AlOs in Pm-3m, cubic, vacancy-assisted Fe migration, replacing aluminum, with an aluminum-site vacancy as its partner
functional: r²SCAN
remark: not checked against measurements; in the lowest pair an atom of Os has filled the Al vacancy and left its own site empty
binding energy of the solute–vacancy pair (positive values mean binding): 0.00 eV

(0001) face of beta-Si3N4 carrying 6.0 NH2 and 6.0 NH groups per square nanometer, etch step (*N)2(*NH)Si(CF3) + HCl(g) → (*N)2(*NH)SiCl + CHF3(g) (HCl replacing CF3), supercell cross-section 1.50 nm²
functional: transition-state theory on RPBE//r2SCAN+rVV10
remark: r2SCAN+rVV10 missed its lab check on barriers; a higher saddle may lie on the way; a proton is already shared or passed in the adsorbed state
base-10 logarithm of the first-order rate constant in s⁻¹ for reaction of the adsorbed reactant at 25 °C: -29.2
base-10 logarithm of the first-order rate constant in s⁻¹ for reaction of the adsorbed reactant at 250 °C: -10.7
base-10 logarithm of the first-order rate constant in s⁻¹ for reaction of the adsorbed reactant at 600 °C: -0.7

NTa in P-62m, hexagonal, Sn_{N}, Δμ_i ≤ 0 and vacancy E_f ≥ 0 as the only bounds on the rich limits, no limits from other compounds
functional: optB86b-vdW on r2SCAN geometries
remark: not checked against measurements; may not be converged with the cell's size
heat of solution of bulk tin at the Ta-rich limit: 8.63 eV
heat of solution of bulk tin at the N-rich limit: 11.31 eV

a-In-Zn-O (cation ratio In:Zn = 5:1), In atom (bonded to 6 O at 2.09 to 2.45 Å), non-defective cell, melt-quench realization 6
functional: r²SCAN
remark: such values missed their lab check, which had only other elements; a learned potential made the glass
¹¹⁵In C_Q: 243 MHz
η_Q: 0.71

monoclinic HfO2, Lu_{Hf}-Cu_{i} associate, charge -1, spin 1/2, about C1 symmetry, nucleus: Cu with 4 O at 1.96 to 2.34 Å, 3 Hf at 2.59 to 2.74 Å and 1 Lu at 2.64 Å, part of the defect and with the most spin
functional: HSE06
remark: this charge is never the stable one
atomic spin population (Voronoi partitioning): 0.264 electrons
spin-up minus spin-down s occupation in the atom's PAW sphere: 0.072 electrons
p-orbital spin population in the atom's PAW sphere: 0.033 electrons
N_d↑ − N_d↓ in the atom's PAW sphere: 0.013 electrons

wurtzite GaN in P63mc, Ca on Ga's site next to Mn on Ga's site, net spin 4 μB at charge -1 and 5 μB at charge -2
functional: HISS
remark: the pair isn't bound at some charges; such barriers missed their lab check, and real ones can be far lower
classical barrier to electron trapping by the defect in charge state -1, from configuration-coordinate curves: 0.13 eV
ΔE_b for e⁻ capture (Marcus), initial charge state -1: 0.16 eV
classical hole-capture energy barrier from the crossing of the configuration-coordinate curves, initial charge -2: 1.88 eV
hole capture barrier from Marcus theory (initial charge state -2): 0.94 eV

gas-phase oxygen atom transfer reaction RhH(CO)3 + N2O → RhH(O)(CO)3 + N2
functional: transition-state theory with Eckart tunneling on CCSD(T)//ωB97X-D3(BJ)
remark: the same calculation in ωB97M-V missed its lab check on rates; part of the path wasn't followed, so the barrier may be higher; a far lower saddle may exist; its basis overbinds saddles with such heavy atoms, so the barrier is probably too low
log10 k at 100 °C (high-pressure limit, k in cm³ molecule⁻¹ s⁻¹): -37.0
log10 k at 200 °C (high-pressure limit, k in cm³ molecule⁻¹ s⁻¹): -31.8
log10 k at 300 °C (high-pressure limit, k in cm³ molecule⁻¹ s⁻¹): -28.4
log10 k at 400 °C (high-pressure limit, k in cm³ molecule⁻¹ s⁻¹): -26.0

MoSi2 in I4/mmm, tetragonal, Os_{Mo}, Δμ_i ≤ 0 and vacancy E_f ≥ 0 as the only bounds on the rich limits, no limits from other compounds
functional: RPBE on r2SCAN geometries
remark: not checked against measurements; may not be converged with the cell's size
heat of solution of bulk osmium at the Mo-rich limit: 0.85 eV
heat of solution of bulk osmium at the Si-rich limit: -0.53 eV